| compound | symmetry | theory | calculated minimum vertical band gap [eV] | experimental value |
|---|---|---|---|---|
| 4H-zinc(II) sulfide | - | HSE06@PBE | 3.182 | band gap 3.85 eV (4H) |
| Ge₃Hf₃N₈ | Imm2, no. 44 | GGA-PBE | 1.014 | - |